First-principles data

compound & space group & system & experimental value & theory & remark & result \\
\hline
Fr$_{2}$Ga$_{2}$Sb$_{2}$O & C2/m, No. 12 & - & - & HSE06 hybrid DFT & - & min. optical phonon freq. at Γ (imag. as negative) 33.83 1/cm \\
AgGaZn5 & P4/mmm & - & - & GGA-PBEsol & - & min. optical phonon freq. at Γ (imag. as negative) 67.44 1/cm \\
RbBe$_{2}$F$_{5}$ & C2, No. 5 & - & - & GGA-PBEsol & - & Debye temperature from elastic constants 291.8 K \\
Sn$_{3}$Ge$_{4}$C & P3m1, No. 156 & - & - & r2SCAN meta-GGA & - & min. optical phonon freq. at Γ (imag. as negative) 34.77 1/cm \\
TiNbRu$_{4}$Al$_{2}$ & Pmm2, No. 25 & - & - & HSE06 hybrid DFT & doubtful: it includes the strain energy of another functional's geometry & enthalpy of formation -0.52 eV per atom \\
barium azide (BaN$_{6}$) & Fddd, No. 70 & - & BaN6 (P21/m): formation enthalpy -22 kJ/mol & GGA-PBEsol & - & enthalpy of formation -0.27 eV per atom \\
AgSnGaF6 & P3 & +3% biaxial strain in the (0001) plane, other dimensions held & - & SevenNet-l3i5 (machine-learned potential) & - & E$_{strained}$ − E$_{unstrained}$ 6.174 meV atom⁻¹; average in-plane normal stress (+ tensile, − compressive) 2.049 GPa \\
ScInAlN$_{3}$ & P3m1, No. 156 & - & - & HSE06 hybrid DFT & - & theoretical minimum vertical band gap 3.527 eV \\